Computed values

Sr3WO6 [R-3] was studied in DFT-r2SCAN, where its ρ equals 5.63 g/cm^3, its energy above the lowest-energy combination of other phases equals 22 meV atom⁻¹ and its E_coh equals 6.00 eV/atom.